DFT results

* monoclinic ZrO2, H–H complex (H_i–H_i), charge -1, spin 1/2, about C1 symmetry, nucleus: Zr with 7 O at 2.08 to 2.26 Å, 3.24 Å from the atom with the most spin: DD-PBE0 on HSE06 geometries (remark: not checked against measurements; this charge is never the stable one) quadrupole coupling eQVzz/h of ⁹¹Zr -13.8 MHz